Computed values

Zr7N8 [R-3m]; r²SCAN; volume: 12 Å³ per atom
Cd₃I₅ [C2/m]; r2SCANh; volume: 40 Å³ per atom
Pd₅Sn [Cmmm]; r²SCAN; volume: 16 Å³ per atom
Mg6Ni16Si7 [Fm-3m]; r²SCAN; volume: 12 Å³ per atom